DFT results

α-cristobalite SiO2(101) with 4.9 single silanols per nm², etch step (*CH2)(*O)2SiF + HCl(g) → (*CH2)(*O)SiClF + *OH (HCl breaking the Si-O back bond; CH2 in place of one of the site's O neighbours), 1.63 nm² cell by transition-state theory on HSE06-D3(BJ)//r2SCAN+rVV10 (remark: r2SCAN+rVV10 missed its lab check on barriers) => log10 of the rate of crossing the barrier in s⁻¹ (from the gas at 1 Torr, per free site, 25 °C) -19.0, log10 of the rate of crossing the barrier in s⁻¹ (from the gas at 1 Torr, per free site, 250 °C) -9.9, log10 of the rate of crossing the barrier in s⁻¹ (from the gas at 1 Torr, per free site, 600 °C) -4.9, log10 of the rate constant of crossing the barrier in s⁻¹ (from the adsorbed state, 25 °C) -14.7, log10 of the rate constant of crossing the barrier in s⁻¹ (from the adsorbed state, 250 °C) -3.1, log10 of the rate constant of crossing the barrier in s⁻¹ (from the adsorbed state, 600 °C) 3.0